[DFT-r2SCAN] monoclinic Cs₂NaLaP₂ (space group P2₁/m): calculated density = 3.78 g cm⁻³, energy relative to competing phases = 36 meV atom⁻¹, cohesive energy per atom = 3.02 eV/atom
[DFT-r2SCAN] rhombohedral KInO₂ (space group R3̄m): calculated density = 5.33 g cm⁻³, energy relative to competing phases = -117 meV atom⁻¹, cohesive energy per atom = 4.05 eV/atom
[DFT-r2SCAN] hexagonal WCoP (space group P6̄2m): calculated density = 12.61 g cm⁻³, cohesive energy per atom = 5.71 eV/atom
[r2SCAN+rVV10] CaNi3 (space group P63/mmc): calculated density = 5.52 g cm⁻³, cohesive energy per atom = 4.24 eV/atom, Fermi-level density of states = 0.94 per eV per atom
[DFT-r2SCAN] monoclinic Cs₄P₂O₇ (space group Cm): calculated density = 4.06 g cm⁻³, energy relative to competing phases = 28 meV atom⁻¹, cohesive energy per atom = 4.64 eV/atom
[r2SCAN+rVV10] O'3-NaNiO₂: calculated density = 4.89 g cm⁻³, energy relative to competing phases = -41 meV atom⁻¹, cohesive energy per atom = 4.38 eV/atom [experiment: density = 4.72 g/cm³ (monoclinic low-temperature form)]
[DFT-PBE] cubic GdPtCu₄ (space group F4̄3m): calculated density = 11.25 g cm⁻³, energy relative to competing phases = 27 meV atom⁻¹, cohesive energy per atom = 4.26 eV/atom, Fermi-level density of states = 0.59 per eV per atom
[DFT-PBE] orthorhombic LuBO₃ (space group Pnma): calculated density = 6.57 g cm⁻³, energy relative to competing phases = 20 meV atom⁻¹, cohesive energy per atom = 6.99 eV/atom [experiment: LuBO3 (phase not stated): density = 6.9 g/cm³]
[r2SCAN+rVV10] orthorhombic KMnFeS₃ (space group C222₁): calculated density = 2.98 g cm⁻³, energy relative to competing phases = 45 meV atom⁻¹, cohesive energy per atom = 4.10 eV/atom
[DFT-r2SCAN] ThAu2Si2 (space group I4/mmm): calculated density = 11.82 g cm⁻³, cohesive energy per atom = 5.00 eV/atom, Fermi-level density of states = 0.29 per eV per atom
[r2SCAN+D4] orthorhombic LuO(OH) (space group Pnma): calculated density = 8.42 g cm⁻³, energy relative to competing phases = -23 meV atom⁻¹
[r2SCAN+rVV10] trigonal ordered KTe₀.₅Se₁.₅ (space group P3̄): calculated density = 3.65 g cm⁻³, energy relative to competing phases = 33 meV atom⁻¹, cohesive energy per atom = 2.87 eV/atom